Simulation summary

Formula & Symmetry & System & Functional & Remark & Result \\
\hline
PbSnP4N8 & R3m, No. 160 & - & HSE06 & - & calculated least direct gap 3.78 eV; calculated band gap with spin-orbit coupling 3.47 eV \\
Lu5MgAl5SiO18 & P21, No. 4 & - & r2SCAN & - & energy above competing phases 56 meV/atom; cohesive energy 6.72 eV/atom \\
Ti4GaN2(023) surface & Cmcm, No. 63 & - & r2SCAN & - & work function 3.59 eV \\
Sr16Ti6IrNbO32 & P-1, No. 2 & - & r2SCAN & - & electron mass in the lightest direction 0.69 mₑ; density-of-states mass of the electrons 2.88 mₑ; electrons' distance to the next band at their edge 0.74 eV; electrons' least distance to the next band, among the states near their edge 0.39 eV; distance from the electrons' edge to the other spin's 0.00 eV; hole mass in the lightest direction 3.52 mₑ \\
CsNaGe2O5 & P21/c & - & HSE06 & - & calculated least direct gap 4.92 eV; calculated band gap with spin-orbit coupling 4.92 eV; density 4.06 g/cm³; energy above competing phases 7 meV/atom \\
TiGe2F8 & P21/c & - & r2SCAN+rVV10 & - & bulk modulus 31 GPa \\
calcium metatantalate & Pbcn, No. 60 & - & HSE06 & - & net magnetic moment 0.00 μB per atom \\
FeCo3Al2 & P4/mmm, No. 123 & - & r2SCAN & - & bulk modulus 189 GPa \\
BiNb2S4 & Imm2 & - & r2SCAN+rVV10 & - & calculated band gap 0.00 eV \\
hafnium digermanide(112) surface & P4/nmm, No. 129 & - & r2SCAN & - & work function 4.44 eV \\
Ta8N13 & Pmm2, No. 25 & - & r2SCAN & - & density 9.92 g/cm³; energy above competing phases 39 meV/atom; cohesive energy 7.23 eV/atom; states at Fermi level 0.11 per eV per atom \\
Na2CaPd2(001) surface & I4/mmm, No. 139 & - & r2SCAN & - & surface energy 0.15 J/m² \\
Pt6TiV3Te3Se9S8 & P3, No. 143 & - & r2SCAN & the magnetic order is undecided & net magnetic moment 0.10 μB per atom \\
NiRu3(10-11) surface & P63/mmc, No. 194 & no spin & r2SCAN & - & surface energy 2.95 J/m² \\
ScV7O19 & R-3, No. 148 & - & r2SCAN & - & density 2.01 g/cm³; energy above competing phases 51 meV/atom; cohesive energy 5.93 eV/atom \\
Cd3TeSe2 & P3m1, No. 156 & - & r2SCAN+rVV10 & - & density 5.67 g/cm³; energy above competing phases 17 meV/atom; cohesive energy 2.61 eV/atom \\
CaCdSi2P4 & Pc, No. 7 & - & r2SCAN & - & formation energy -0.48 eV per atom \\
V3O(20-1) surface & C2/m, No. 12 & - & PBEsol & - & work function 3.71 eV \\
Ni9Si & P-1, No. 2 & - & r2SCAN & - & calculated band gap 0.00 eV \\
InBN2 & I-42d, No. 122 & - & r2SCAN & - & volume 9.6 Å³ per atom \\
InGaS3 & R3m, No. 160 & - & r2SCAN+rVV10 & - & bulk modulus 42 GPa \\
Sc5ON4(001) surface & I4/m, No. 87 & - & r2SCAN & - & surface energy 1.37 J/m² \\
CaAuSb & P63mc & (10-11) surface & r2SCAN & - & surface energy 0.64 J/m² \\
ordered Ga1.5Al0.5O3 & R-3, No. 148 & - & r2SCAN & - & electronic permittivity by r2SCAN 3.75 \\